Simulation summary

## InGaZnO4 (amorphous), In atom (with a share of the trapped electrons; neighbours O at 2.17, 2.21, 2.25 and 2.27 Å; nearest metal Ga at 2.74 Å; 1.7 Å from the defect) at an O vacancy (charge 0; the missing O was bonded to 1 In, 1 Ga and 2 Zn; nearest metals In at 1.7 Å, Ga at 1.7 Å, Zn at 2.4 Å, Zn at 2.8 Å and In at 3.6 Å)
HSE06 on r2SCAN geometries results
remark: such values missed their lab check, which had only other elements; a learned potential made the glass
¹¹⁵In NMR quadrupolar coupling parameter C_Q: 157 MHz
η (EFG): 0.60